DFT results

AlFeF5 in No. 71
functional: r2SCAN+U and HSE06
static permittivity: 6.2

ordered Cd0.5Zn0.5O in No. 156
functional: r2SCAN
static permittivity: 11.4

Mn2SrBaO5 in No. 123
functional: r2SCAN+U and HSE06
static permittivity: 17.6

CsAs3O8 in No. 15
functional: r2SCAN
static permittivity: 8.4

pyrochlore Sn2Nd2O7
functional: r2SCAN
static permittivity: 17.0

Ti2Cs3Br9 in No. 36
functional: r2SCAN+U+rVV10 and HSE06
static permittivity: 7.0

TiGaLaO5 in No. 15
functional: r2SCAN
static permittivity: 73.3

CuCa5O6 in No. 12
functional: r2SCAN and HSE06
static permittivity: 22.5

BiAs3Se6 in P21/m
functional: r2SCAN and r2SCAN+rVV10
static permittivity: 76.0

PrKTe4 in No. 125
functional: r2SCAN and r2SCAN+rVV10
static permittivity: 11.7

ReSr2LiO6 in No. 87
functional: r2SCAN
static permittivity: 21.7

IrSe2 in Pnma
functional: r2SCAN
static permittivity: 19.7